DFT results

Q: What does HSE06 hybrid DFT give for Cu2CdSnSeTe3 (Cm)?
A: The calculated electronic band gap is 0.68 eV.

Task: estimate the HSE06 hybrid DFT result for magnesium hexafluorostannate (R-3).
Answer: calculated electronic band gap 7.77 eV

Q: What does r2SCAN meta-GGA give for Y2ScCu3 (P4/mmm)?
A: The calculated electronic band gap is 0.00 eV.

Task: estimate the HSE06 hybrid DFT result for ErTlSe2 (R-3m) (remark: doubtful).
Answer: calculated electronic band gap 1.69 eV

Task: estimate the HSE06 hybrid DFT result for NaAgAl2S4 (I-4) (ε_biax = +2% in the (001) plane, all other strains zero).
Answer: calculated electronic band gap 3.42 eV

Task: estimate the optB86b-vdW result for GaSnSb (P-3m1).
Answer: calculated electronic band gap 0.00 eV

Task: estimate the GW (G₀W₀@r²SCAN) result for thortveitite-type cadmium pyrovanadate.
Answer: calculated electronic band gap 4.36 eV

Task: estimate the DFT-LDA result for zinc blende gallium antimonide (F-43m) (biaxial ε_∥ = -1.2%, (111) plane) (remark: doubtful: the gap is so narrow that the bands may be crossed or inverted).
Answer: calculated electronic band gap 0.13 eV
Experimentally, unstrained GaSb (sphalerite, F-43m) has a band gap of 0.72 eV (at Γ).

Task: estimate the r2SCAN meta-GGA result for CoMn (P4/mmm).
Answer: calculated electronic band gap 0.00 eV

Q: What does DFT (PBEsol) give for TiV2Co6Sn3 (Immm)?
A: The calculated electronic band gap is 0.00 eV.

Q: What does r²SCANh+SOC give for Pb3CdS2Se2 (R3m) (-1.5% uniaxial strain along [11-20])?
A: The calculated electronic band gap is 0.69 eV.

Task: estimate the r2SCAN meta-GGA result for Eu2Ag6AlGa3 (P-6m2).
Answer: calculated electronic band gap 0.00 eV

Q: What does r²SCAN-L give for Mg4IrPdGe2 (P-6m2)?
A: The calculated electronic band gap is 0.00 eV.

Q: What does HSE06 hybrid DFT give for CsCl-type cobalt monosilicide (Pm-3m)?
A: The calculated electronic band gap is 0.00 eV.

Task: estimate the HSE06 hybrid DFT result for Rb4OBrI (I4mm) (lattice fixed to that of K4OBrI).
Answer: calculated electronic band gap 1.93 eV

Task: estimate the HISS+SOC result for NaLi2BiBr6 (R-3) (biaxial ε_∥ = +2.25%, (0001) plane).
Answer: calculated electronic band gap 3.51 eV

Task: estimate the HSE06 hybrid DFT result for CsKMg2As2 (P4mm) (lattice fixed to that of CsKMg2P2).
Answer: calculated electronic band gap 1.94 eV

Q: What does PBEsol0 give for ScIn2N3 (P-3m1) (ε_biax = -2.25% in the (0001) plane, all other strains zero)?
A: The calculated electronic band gap is 3.11 eV.

Q: What does BEEF-vdW give for HfIn2 (P4/mmm)?
A: The calculated electronic band gap is 0.00 eV.

Q: What does DFT-LDA give for elpasolite Cs2NaInBr6?
A: The calculated electronic band gap is 1.66 eV.

Task: estimate the WC result for MgCu2S2 (R-3m).
Answer: calculated electronic band gap 0.61 eV

Q: What does DFT-LDA give for Pt2CuAl3 (P4/mmm)?
A: The calculated electronic band gap is 0.00 eV.

Q: What does r2SCAN meta-GGA give for La2Ag2O5 (C2/m) (-4.5% biaxial strain in the (100) plane)?
A: The calculated electronic band gap is 0.00 eV.

Task: estimate the HSE06 hybrid DFT result for AlB2N3 (Imm2) (at 4 GPa).
Answer: calculated electronic band gap 4.48 eV